crystal  symmetry  system  functional  remark  result
V2Mo  I4/mmm  (110) surface, 12.8 Å film  r2SCAN meta-GGA  -  surface energy per unit area 2.72 J m-2
Ga4 Pd1 Sc5 (110)  #123  4.7 Å film  r2SCAN meta-GGA  -  surface energy per unit area 1.30 J m-2
SrLa4Se5  I4/mmm  (110) surface, 6.0 Å film  r2SCAN meta-GGA  -  average distance from each atom to its closest neighbor 3.029 angstrom; distance between the top and bottom atomic planes of the slab 3.529 angstrom; minimum nearest-neighbour distance 3.005 angstrom
Ga5 In2 Sb7  #1  tellurium-on-antimony substitution (site 5 of 7), 1 in 14  r2SCAN+SOC  doubtful  energy of substitution 0.31 eV
Al1 Cu1 Fe1 (100)  #129  4.4 Å film  HSE06 hybrid DFT  -  calculated VBM–CBM gap 0.00 eV
In4 S5 Sc2 Te3  #6  -  r2SCAN+rVV10  -  calculated VBM–CBM gap 0.00 eV
MgZr2Pd9  P4/mmm  neutral Zr-on-Pd antisite (site 3 of 4), 24-atom cell, from the pure elements  DFT-LDA  doubtful: it includes the strain energy of another functional's geometry  energy of formation 1.25 eV
Ca1 H4 Pt1  -  thin film exposing the (001) face, about 10 Å thick (on the ordered crystal's own axes), with Br for the outermost H  DFT (PBEsol)  -  thickness excluding van der Waals radii 11.68 angstrom; nearest-neighbour separation between a substitutional atom and the host film 2.664 angstrom
Au3 Ga2 Pd3  #189  -  BEEF-vdW  -  density of states within about 0.2 eV of the Fermi energy 0.449 states/eV per atom
Au2 C1 N1 V4  #164  oxygen-on-carbon substitution, 1 in 4  HSE06 hybrid DFT  -  density of states within about 0.4 eV of the Fermi energy 0.461 states/eV per atom
Ba4 Cu1 Mg2 Rh1  #187  neutral rhodium on the magnesium site (next to 3 Cu), 32-atom cell  DFT (PBEsol)  -  density of states within about 0.4 eV of the Fermi energy 0.788 states/eV per atom
Cr3 Ru1 V4  #47  -  r2SCAN meta-GGA  -  Debye temperature derived from elastic moduli 514.1 K